First-principles data

| crystal | space group | case | theory | remark | result |
|---|---|---|---|---|---|
| Si(001)-(2×1):H surface, apart from the reacting sites | - | reaction GeH4(g) → GeH3* + H* (dissociative adsorption) at neighbouring atoms of two dimers in one row (bare Si and bare Si), slab model with a 2.36 nm² lateral cell | transition-state theory on HSE06-D3(BJ)//r2SCAN+rVV10 | r2SCAN+rVV10 missed its lab check on barriers; the saddle may be that of another motion | log10 r (r in s⁻¹ per free site), from the gas phase at 1 Torr and 400 °C 4.1; log10 r (r in s⁻¹ per free site), from the gas phase at 1 Torr and 600 °C 3.9; log10 r (r in s⁻¹ per free site), from the gas phase at 1 Torr and 800 °C 3.8; log10 r (r in s⁻¹ per free site), from the gas phase at 1 Torr and 1000 °C 3.8 |
| the gas-phase reaction PH2(OH) → PH + H2O | - | - | CCSD(T)//PBE0-D3(BJ) | not checked against measurements; the products need a change of spin | ΔH‡ (298 K), one step 271.8 kJ/mol |
| OH-terminated amorphous TiO2 (4.1 OH nm⁻²) | - | reaction C4H10O3P* + H2O → BuPO3H2 + OH* at a full inhibitor layer of butylphosphonic acid (bound by BuPO3H2 + OH* → PC4H10O3* + H2O; 3.4 per nm²), in-plane cell area 1.46 nm², pressure of the gas 10 Pa | transition-state theory on rev-vdW-DF2//r2SCAN+rVV10 | r2SCAN+rVV10 missed its lab check on layers' densities and losses; an unconfirmed saddle; one patch of a glass that a learned potential made; the products lie above the transition state; the saddle covers only an earlier part of the step; the saddle covers only part of the step; the top comes before the co-reactant splits; with estimated vibrations | Arrhenius activation energy for reaction from the adsorbed state (250 °C) 0.83 eV; log10 k_fwd (k_fwd in s⁻¹, adsorbed reactant) at 250 °C 6.7; log10 of the reactive uptake coefficient at 250 °C -14.9 |
| gas-phase ion-pair formation e⁻ + Ga(MeCp)Me → Ga(MeCp)⁺ + CH3⁻ + e⁻ | - | - | r2SCAN-D4//ωB97X-D3(BJ) | not checked against measurements | 0 K thermochemical threshold energy 8.29 eV |
| thermally activated (plasma-free) ALD of Al3Sc on Al3Sc(111) exposing both Al and Sc, half-cycles in the order ScCl3, Al(C2H5)3 | - | doses: 10 Pa for 2 s then 100 Pa for 10 s, with 5 s purges | a mean-field microkinetic model on r2SCAN+rVV10//rev-vdW-DF2 (worse than guessing on published processes) | this model missed its lab check; no growth of Al3Sc, with solid C favoured; that may be false, as this functional puts deposition too far uphill; a gap in growth may be false, as a full layer can jam in the model | net Al GPC at 300 °C 0.00 atoms/nm²; net Sc GPC at 300 °C 0.00 atoms/nm² |
| CH2CHCH2* + O* → CH2CHCH* + OH* step on the (110) surface of Mo | - | - | rev-vdW-DF2 | this method missed its lab check | activation energy relative to the separately adsorbed reactants 1.36 eV |
| H-terminated Si(110) except at the reaction site | - | reaction SiHCl(g) → SiHCl* (addition to dangling bonds; the Si atom bridges the two sites) at two bonded surface atoms (bare Ge and bare Ge), slab model with a 1.25 nm² lateral cell | RPBE//r2SCAN+rVV10 | not checked against measurements | E_rxn (product vs. separated reactants) -1.58 eV |
| Si–O bond cleavage in Si(OH)3-OZr(OH)3 (zirconium silicate cluster model) by H3PO4 in aqueous solution | - | 3 extra explicit H2O, [etchant] = 1 M, associative pathway | ωB97M-V/C-PCM//B3LYP-D4 | this method missed its lab check; the change with temperature is unreliable; the metal has fewer neighbors than in many solids, so may react far more easily than its film; the metal may hold too few waters; forms with a further bridge, which can be much lower, were left out | log10 of the per-bond transition state theory rate in s⁻¹ at 80 °C in 1 M etchant 2.5; log10 of the per-bond transition state theory rate in s⁻¹ at 160 °C in 1 M etchant 4.3 |
| O2 molecule at an interstitial site in amorphous InGaZnO with an In:Ga:Zn ratio of 1:1:2 | - | site: beside a void, form at q = 0: triplet O2, metal bonds: none on either O | DFT (r2SCAN) | a learned potential made the glass; not checked against measurements, and a related check on crystals missed; one site in one model | effective electron–electron correlation energy U -0.08 eV |
| adsorbed C2H5 on Ru(10-15) | - | - | r2SCAN+rVV10//rev-vdW-DF2 | the same calculation in rev-vdW-DF2 missed its lab check | ΔEf [CH4(g)/H2(g) reference] 0.41 eV |
| Hf0.5Zr0.5O2, polar orthorhombic phase (Pca21) | - | (101) layer biaxially strained by -1%, one Hf16Zr16O64 quasirandom cell, no configurational averaging | r2SCAN+rVV10 | - | average transverse effective charge Z*T of Hf 5.25 e; average transverse effective charge Z*T of Zr 5.33 e; average transverse effective charge Z*T of O -2.64 e |
| bare tantalum(110) | - | reaction BuSH → SH* + C4H9* (BuSH = butanethiol), in-plane cell area 1.23 nm², pressure of the gas 10 Pa | transition-state theory on rev-vdW-DF2//r2SCAN+rVV10 | this method missed its lab check on sticking probabilities; a lower path may exist; with estimated vibrations | log₁₀ of the net reaction rate per surface site (s⁻¹) at 150 °C, side reactions ignored 4.4; log₁₀ of the net reaction rate per surface site (s⁻¹) at 250 °C, side reactions ignored 4.4; log₁₀ of the net reaction rate per surface site (s⁻¹) at 350 °C, side reactions ignored 4.3; log₁₀ of the net reaction rate per surface site (s⁻¹) at 450 °C, side reactions ignored 4.3 |
| cobalt disilicide | Fm-3m | cubic fluorite phase, [210] tensile loading, zero lateral and shear stresses | DFT (r2SCAN) | past the first instability in r2SCAN | energy relative to the unstrained structure at 27.5% tensile strain 355.5 meV/atom; energy relative to the unstrained structure at 30% tensile strain 409.7 meV/atom; energy relative to the unstrained structure at 32.5% tensile strain 464.9 meV/atom; energy relative to the unstrained structure at 35% tensile strain 520.5 meV/atom; energy relative to the unstrained structure at 37.5% tensile strain 575.7 meV/atom; energy relative to the unstrained structure at 40% tensile strain 629.7 meV/atom |
| α-quartz silica | - | B–N defect pair (B_{Si}–N_{O}), charge +1, spin 1/2, about C1 symmetry, nucleus: Si with 3 O at 1.59 to 1.60 Å and 1 N at 1.89 Å, 1.89 Å from the atom with the most spin | DD-PBE0 on HSE06 geometries | - | spin density integrated over the atom's Voronoi cell -0.001 electrons |
| alpha-Al2O3 | R-3c | Nb on Al's site, charge +2, no free-carrier scattering, averaged over directions | HSE06 (partly with r2SCAN force constants) + T-matrix and Boltzmann transport | the same calculation in r2SCAN missed its lab check on dopants that give free carriers; the defect's scattering is probably a little low; may not be converged in the phonon mesh | defect concentration giving ΔκL/κL,0 = −10% at 300 K 2.2e+19 cm⁻³; defect concentration giving ΔκL/κL,0 = −50% at 300 K 3.9e+20 cm⁻³ |
| an O vacancy in amorphous In-Zn oxide (In:Zn = 2:1) | - | 168-atom sample no. 6 | DFT (r2SCAN) | a learned potential made the glass; not checked against measurements | minimax barrier for long-range diffusion starting at the lowest-energy site, charge state +2 0.94 eV |
| regular C-C bond near the SiO2/4H-SiC interface (polar faces, model 4) | - | 1.1 Å into the 4H-SiC from interface 1, the Si face, (0001), of 4H-SiC against SiO2, total charge 0, reaction: C-C + H2 → C-H + H-C | RPBE | one path at one site in one model; not checked against measurements | EIS − E(site⁰) − E(H2, gas) 0.50 eV; energy of the transition state with respect to the neutral site plus free H2 4.12 eV; final-state energy relative to the isolated neutral site and gas-phase H2 0.89 eV |
| Rh2Si | Pnma | exactly stoichiometric | PBEsol + transition-state theory with r2SCAN vibrations | the same calculation in r2SCAN missed its lab check on diffusion in compounds; a lower path may exist | Ea of the net-transport (non-tracer) diffusivity of Si along a at 300 °C 4.48 eV; lg D of Si parallel to a at 100 °C, mass-transport diffusivity rather than tracer diffusivity, D in cm² s⁻¹ -60.0; lg D of Si parallel to a at 300 °C, mass-transport diffusivity rather than tracer diffusivity, D in cm² s⁻¹ -39.0; lg D of Si parallel to a at 400 °C, mass-transport diffusivity rather than tracer diffusivity, D in cm² s⁻¹ -33.1 |
| gas-phase dissociative electron attachment e⁻ + GeMe3 → GeMe2 + CH3⁻ | - | - | CCSD(T)//ωB97X-D3(BJ) | not checked against measurements; a structure keeps a stray imaginary mode | 0 K thermochemical threshold energy 2.00 eV |
| iridium | Fm-3m | self-supporting film (orientation (110), thickness 0.27 nm), conduction along [001] at 300 K, 2 atomic planes thick | DFT (r2SCAN) | not checked against measurements | ballistic conductance per unit width at E − EF = -0.2 eV 4.21 G₀/nm; ballistic conductance per unit width at E − EF = -0.1 eV 4.32 G₀/nm; ballistic conductance per unit width at E − EF = +0.1 eV 5.00 G₀/nm; ballistic conductance per unit width at E − EF = +0.2 eV 5.36 G₀/nm |
| the reaction SiN(CH3)2* + H* → HN(CH3)2* + Si* on Si-terminated tetragonal WSi2(112) | - | - | RPBE//rev-vdW-DF2 | not checked against measurements | ΔE of reaction with adsorbates at infinite separation -0.09 eV |
| S at the coincidence interface of Mo(110) with O-terminated α-quartz SiO2(0001) | - | most stable interstitial site, one solute atom per 1.19 nm², matched at 17:6 surface cells, rotated by 4.7°, SiO2 strained by -0.9% and -4.3% | DFT (r2SCAN) | not checked against measurements; an idealized interface, with no sites tried inside the SiO2; the partner has distorted | E_seg relative to a substitutional site in bulk Mo (negative if bound) -2.60 eV |
| amorphous HfO2 surface with 6.7 OH groups per nm² | - | band of the bend of OH bonded to two Hf (the 5th highest in wavenumber of 5 such; one mode per cell), computational cell 1.2 nm² in area | r2SCAN+rVV10 | such values missed their lab check in r2SCAN+rVV10; one small patch, and a learned potential made the glass | band position (harmonic approximation) 661 cm-1; harmonic frequency with H replaced by D 510 cm-1 |
| OH-terminated amorphous Ta2O5 (4.7 OH nm⁻²) | - | MoCl5 adsorbed on a full inhibitor layer of ethanol (bound by EtOH + OH* → C2H5O* + H2O; 4.7 per nm²), less one molecule per cell,, 1.27 nm² of surface per supercell | HSE06-D3(BJ)//r2SCAN+rVV10 | not checked against measurements; it binds more strongly between the inhibitors; one patch of a glass that a learned potential made; the slab has a lower form | adsorption energy of the intact molecule, negative when bound -1.27 eV |